First-principles data

r2SCAN predicts that a randomly substituted solid solution of Cu$_{2}$Cd$_{0.5}$Mn$_{0.5}$SnS$_{4}$ (I$\bar{4}$2m) has an average Cd–S nearest-neighbor distance of 2.54 Å and an average Mn–S nearest-neighbor distance of 2.42 Å.